Crystal	Symmetry	Method	Mixing energy relative to ScMnRuSi2 and LuMnRuSi2 in the I-4m2 structure [meV/atom]	Poisson's ratio νH in the Hill approximation	Aggregate compressional wave velocity VP [km/s]	Polycrystalline transverse sound velocity [km/s]	Elastic Debye temperature θD [K]
LuScMn2Ru2Si4	C222, no. 21	GGA-PBEsol	1.098	0.298	6.103	3.275	439.9